Simulation summary

compound	symmetry	method	remark	polycrystalline transverse sound velocity [km/s]	Debye temperature (elastic) [K]
CsRbGe2Cl6	Pm	PET-OMat-S (machine-learned potential)	-	0.975	98.36
Ti₂NbVO₈	P1	PET-OMat-S (machine-learned potential)	-	4.268	631.4
Ga₄AlP₄As	R3m	DFT (PBEsol)	-	3.495	421.0
In₂Al₂S₃Se	Pm	DFT (PBEsol)	-	2.247	263.6
Hf₄As₂O₄BrCl	P1	MACE-MPA-0+D3(BJ) (machine-learned potential)	-	2.190	291.2
SnC₂SiO₈	Imm2	DFT (PBEsol)	-	3.152	466.6
GaAlIn2O6	R3	DFT (PBEsol)	-	3.629	548.0
Sb₂STe₂	P2₁/m	DFT (PBE)	-	1.194	122.7
Li₄TaNb₃O₁₂	R3	MACE-MPA-0 (machine-learned potential)	-	3.334	495.3
Pd₃PtS₄	Fmmm	PET-OMat-S (machine-learned potential)	-	1.853	232.7
Mg₈Si₃Ge	Pm3̄m	DFT (PBE)	-	4.369	515.0
Co3Ag	Pm-3m	MACE-MPA-0 (machine-learned potential)	-	2.801	400.4
In₄SbP₃	P4̄3m	DFT-LDA	doubtful	2.193	244.2
MgZn₃Sn₂Si₂N₈	C2	PET-MAD-S 1.6 (machine-learned potential)	-	4.057	589.1
Fe₂Co₆PdPtNi₆	I4̄2m	EAM (force field)	-	2.447	362.8
Co₂NiFe	P4/mmm	PET-OMat-S (machine-learned potential)	-	3.070	458.6
ZnNi₃O₄	Pm3̄m	rigid-ion Morse (force field)	not the ground state	4.100	647.7
Nd₂AlGaO₆	R3̄	MACE-MPA-0 (machine-learned potential)	-	3.599	531.7
ZnCd₅W₂N₈	P1	PET-OMat-S (machine-learned potential)	-	2.283	307.9
Sn₄Se₅S₃	Cm	SevenNet-l3i5 (machine-learned potential)	-	1.746	193.2
KRbNiO2	Cmcm	SevenNet-0+D3(BJ) (machine-learned potential)	-	2.008	241.5
Zn₄Sn₂SiGeN₈	P1	PET-MAD-S 1.6 (machine-learned potential)	-	3.781	546.3
Al3InBP5	Cm	SevenNet-0 (machine-learned potential)	-	3.300	408.6
Cd₈ZnHg₃S₂Se₁₀	P1	Stillinger-Weber (force field)	-	2.165	239.7
AgPt₃Au₂	C2	PET-OMat-S (machine-learned potential)	-	1.425	188.2
CoNiTi₂O₆	R3	rigid-ion Morse (force field)	not the ground state	3.978	604.0
Hg₂Zn₃S₄Se	Imm2	DFT-LDA	-	2.024	243.4
Co₂SbAsSe₂	P2₁	DFT (PBEsol)	-	3.371	437.5
Ti₂VW₃N₆	Imm2	MACE-MPA-0 (machine-learned potential)	-	3.760	588.9
TaNbP₂O₁₀	P4mm	r2SCAN meta-GGA	-	3.735	540.7
Ba₂Ti₂S₅O	I4/mmm	DFT (PBEsol)	-	3.281	400.5
Hf₂NbMo₃N₆	P6̄2m	PET-OMat-S (machine-learned potential)	-	4.216	630.0